HSE06-D3(BJ)//r2SCAN+rVV10 run on (111)-oriented silicon in which every top surface atom carries one H atom, etch step (*Si)SiHCl2 + HF(g) + H2O(g) → *SiH + H2O(g) + SiHCl2F(g) (HF breaking the last Si-Si back bond, with H2O as the proton's relay), 1.15 nm² surface cell (remark: not checked against measurements) finished: coadsorption energy E_coads of both reactant molecules (negative = bound) = -0.76 eV, ΣE(isolated products) − ΣE(isolated reactants) = -0.75 eV, adsorbed product complex energy with respect to the isolated reactants = -1.29 eV, product desorption energy (total for both gas molecules) = 0.53 eV
rev-vdW-DF2//r2SCAN+rVV10 run on (101) surface of α-cristobalite SiO₂ with a single-silanol density of 4.9 nm⁻², etch step (*NH)SiF3 + HF(g) + H2O(g) → *NH2 + H2O(g) + SiF4(g) (HF breaking the last Si-N back bond, with H2O as the proton's relay), 1.63 nm² surface cell (remark: not checked against measurements) finished: coadsorption energy E_coads of both reactant molecules (negative = bound) = -1.27 eV, ΣE(isolated products) − ΣE(isolated reactants) = -0.67 eV, adsorbed product complex energy with respect to the isolated reactants = -1.29 eV, product desorption energy (total for both gas molecules) = 0.62 eV